Calculated properties

* CaTi2SnO6 (calcium titanium tin oxide) (Amm2): G0W0 with the Bethe-Salpeter equation (from r²SCAN) calculated optical gap by G0W0 and the Bethe-Salpeter equation 3.22 eV, energy of the lowest direct exciton by G0W0 and the Bethe-Salpeter equation 3.22 eV, calculated binding energy of the exciton that the optical gap counts 0.35 eV
* CaNi2Ge2 (calcium nickel germanide) (I4/mmm): PBEsol formation energy -0.59 eV/atom
* Mn2LiKSi4O12 (C2/m): r²SCAN+U formation energy -2.76 eV/atom
* HgCd3Te4 (mercury cadmium telluride) (I-42m): r²SCAN+rVV10 magnetic moment 0.00 μB/atom
* h-RuScSi, (10-10) slab: r2SCAN work function 3.94 eV
* CrAlSbO6 (P4_2nm): HSE06 formation energy -2.05 eV/atom
* mullite-type Mn2YO5: HSE06 magnetic moment 0.00 μB/atom
* Ti3Nb3Sn2 intermetallic (R32), (10-11) slab: r2SCAN work function 3.65 eV
* Ti4AlSe4S4 (F-43m): r2SCAN bulk modulus 60 GPa
* Fe2Co3 intermetallic (I4/mmm): r2SCAN energy given off on taking up solid S 1.02 eV per S atom, mass that the first step takes up as S 3.7 %
* YFeCo (Imma): r2SCAN formation energy -0.07 eV/atom
* Zr2S3 (zirconium sulfide) (C2/m): PBEsol formation energy -1.74 eV/atom
* MnFe5 intermetallic (P4/mmm), double counting: fixed, bands: pbesol, kelvin: 600: PBEsol+DMFT at 600 K with a fixed double counting magnetic ions' share of the states at the poorer edge of the gap by DMFT, taken as 0 if there is no gap or a wide band sets it 0.00 %, mean lasting moment of the Mn atoms by DMFT 2.94 μB
* SrCaH4 (P21/m): r2SCAN shear modulus 28 GPa, Young's modulus 68 GPa
* Tl3MnO6 (thallium manganese oxide) (R-3): HSE06 density 9.34 g/cm³, energy above competing phases 52 meV/atom
* SrH2Cl4 (Fddd): AFQMC on cohesion (with the RPA's size correction) cohesive energy by AFQMC 3.19 eV per atom, share of the cohesive energy that comes from correlation 31 %
* Ti3Ta2C4 (P-3m1): r2SCAN density 8.98 g/cm³, energy above competing phases 10 meV/atom, cohesive energy 7.62 eV/atom, states at Fermi level 0.20 per eV per atom
* Pt5Al3 (Pbam): PBEsol volume 14.4 Å³/atom
* LiSnS2 (lithium tin sulfide) (R-3m): r²SCAN+rVV10 calculated band gap 0.00 eV
* Ti3Zn3C (titanium zinc carbide) (Fd-3m), (110) slab: r2SCAN work function 3.90 eV
* LaMg5Hg2 intermetallic (Immm): r2SCAN volume 24.2 Å³/atom
* Sc11Ru4 (Fm-3m), (111) surface: r2SCAN surface energy 1.43 J/m2
* FeSbO2F2 (C2/c), start: HSE06: spin-polarised G0W0 from HSE06 margin from the conduction edge up to the lowest empty d level by G0W0 from HSE06 0.00 eV
* seleninyl difluoride (Pca2_1): diffusion Monte Carlo on cohesion (with LDA's fixed nodes, against r²SCAN+rVV10) correction by diffusion Monte Carlo to the cohesive energy -0.20 eV per atom